K4PbF6 (R-3c, #167) by DFT (r2SCAN) → B0 26 GPa
Ba3Fe3O8 (Amm2, #38) by r2SCAN+U → formation enthalpy -2.25 eV per atom
Nd2ONBr (P3m1, #156) by DFT (r2SCAN) → 5d-projected electron count per Nd site in the occupied bands 1.6, VBM-referenced center of mass of the occupied Nd 5d partial DOS -2.27 eV, 2p-projected electron count per O site in the occupied bands 4.8, VBM-referenced center of mass of the occupied O 2p partial DOS -2.80 eV, 2p-projected electron count per N site in the occupied bands 4.0, VBM-referenced center of mass of the occupied N 2p partial DOS -0.66 eV
La6Ru2Zn (C2/m, #12) by DFT (r2SCAN) → imaginary part of the dielectric constant due to interband transitions at 3 eV 14, imaginary part of the dielectric constant due to interband transitions at 5 eV 6.0